First-principles data

r2SCAN meta-GGA predicts that an ordered alloy formed by replacing 1 out of every 16 Ru atoms with Al in Ru [P63/mmc] (cell formula Ru15Al, SG P-6m2, charge 0) (remark: good to about 1 Å³) has a volume change per Al atom (from the pure host) of 0.7 Å³.